First-principles data

1. Si segregated at the fcc Cu Σ5 (210)[001] symmetric tilt GB, occupying Cu lattice sites, 3.5 solutes per nm²: r²SCAN + Landauer transport (remark: this method missed its lab check on pure metals' clean boundaries; the solute changed the boundary's structure; may not be converged) specific resistance added to the clean boundary's 0.227 fΩ m², specific resistance 0.368 fΩ m², mean electron reflection probability 29.9 %, Landauer conductance per area 0.8115 ×10¹⁵ S/m²
2. Ti solutes at the coherent Σ3 (112) twin, tilt axis [1$\bar{1}$0], in bcc Mo, occupying Mo lattice sites, 8.22 solutes per nm²: r²SCAN + Landauer transport (remark: this method missed its lab check on pure metals' clean boundaries; the solute hardly binds there; the solute's site lies off the boundary plane; the solute changed the boundary's structure; may not be converged) specific resistance added to the clean boundary's 0.205 fΩ m², specific resistance 0.865 fΩ m², mean electron reflection probability 50.9 %, Landauer conductance per area 0.5882 ×10¹⁵ S/m²
3. H-doped (11$\bar{2}$2)[1$\bar{1}$00] symmetric tilt grain boundary in hcp Ru, interstitial dopant, areal concentration 1.06×10¹⁸ m⁻²: LAK + Landauer transport (remark: the same calculation in r2SCAN missed its lab check on pure metals' clean boundaries; may not be converged) specific resistance added to the clean boundary's 0.001 fΩ m², specific resistance 0.395 fΩ m², mean electron reflection probability 40.0 %, Landauer conductance per area 1.012 ×10¹⁵ S/m²
4. Cl-decorated 52.2° Σ75 (3 $\bar{4}$ 0)/(2 $\bar{1}$1 10) asymmetric GB of CsCl-structured NiAl, lowest-energy decoration found, 3.25 solute atoms per nm²: r²SCAN + Landauer transport (remark: this method missed its lab check on pure metals' clean boundaries; the solute changed the boundary's structure; a lower structure may exist; may not be converged) specific resistance added to the clean boundary's 0.377 fΩ m², specific resistance 1.10 fΩ m², mean electron reflection probability (incident from the (3 -4 0) grain) 52.9 %, mean electron reflection probability (incident from the (2 -11 10) grain) 53.3 %, Landauer conductance per area 0.4832 ×10¹⁵ S/m²